First-principles data

When ordered Sn1.5Ge0.5C [P6_3mc, #186] ((0001) biaxial strain, ε = -1.5%) is calculated with PET-OMat-S (machine-learned potential), the atomic volume is 20.2 Å³/atom.